When Mn4PbSb3 in P63/mmc is calculated with r2SCAN meta-GGA, the EFM − E_min (minimum over collinear and non-collinear orders) is 0.0 meV per magnetic atom.